crystal & space group & case & functional & remark & ΔE_sub [eV] \\
\hline
monoclinic PdSeS & P21/c, #14 & I substituting for Se, 1 in 8 & LAK & doubtful: it includes the strain energy of another functional's geometry & 1.0 \\
cubic titanium antimonide (Ti4Sb3) & I-43d, #220 & Ga substituting for Sb, 1 in 12 & GGA-PBEsol & - & 0.2 \\
trigonal magnesium zinc oxide (Mg2ZnO3) & P-3m1, #164 & Cd substituting for Zn, 1 in 6 & PET-OMat-S (machine-learned potential) & - & 1.1 \\
trigonal gallium aluminum arsenide (Ga5AlAs6) & P3m1, #156 & Hg substituting for Ga (site 5 of 5), 1 in 15 & GGA-PBE & - & 1.5 \\
Sc7Cl10 & C2/m & P substituting for Cl (site 2 of 5), 1 in 20 & GGA-PBEsol & - & 2.7 \\
GeSi15 & P3m1 & B substituting for Si (site 1 of 15), 1 in 45 & PET-OMat-S (machine-learned potential) & - & 0.7 \\
half-Heusler yttrium platinum antimonide & - & Sc substituting for Y, 1 in 8 & PW91 & doubtful: it includes the strain energy of another functional's geometry & 0.3 \\
Sn4S5Se3 & R3m & Bi substituting for Sn (next to 3 S and 3 Se), 1 in 8 & r²SCAN & - & 1.2 \\